At the transition-state theory with Eckart tunneling on ωB97M-V//ωB97X-D3(BJ) level, the gas-phase ligand-exchange reaction Rh(CH<sub>2</sub>CHCH<sub>2</sub>)<sub>3</sub> + AlH<sub>3</sub> → RhH(CH<sub>2</sub>CHCH<sub>2</sub>)<sub>2</sub> + AlH<sub>2</sub>(CH<sub>2</sub>CHCH<sub>2</sub>) (remark: not checked against measurements; one step's saddle wasn't found in DFT; overstated, as the saddle lies below the reactants; the pair may be trapped as a complex) shows a log10 k<sub>HPL</sub> at 100 °C (k in cm³/molecule/s) of -13.3, a log10 k<sub>HPL</sub> at 200 °C (k in cm³/molecule/s) of -13.4, a log10 k<sub>HPL</sub> at 300 °C (k in cm³/molecule/s) of -13.5 and a log10 k<sub>HPL</sub> at 400 °C (k in cm³/molecule/s) of -13.5.
At the rev-vdW-DF2//r²SCAN+rVV10 level, the reaction Sc* + 3 F* + HCOOH(g) → Sc vacancy + ScF2(HCOO)(g) + HF(g) at a top Sc atom (originally bonded to 5 F) on ScF<sub>3</sub>(100) (5-fold-coordinated site) (1.62 nm² surface cell) (remark: r2SCAN+rVV10 missed its lab check on which materials etch; the vacancy's form may be peculiar to r2SCAN+rVV10) shows a total reaction energy per atom removed of 4.73 eV.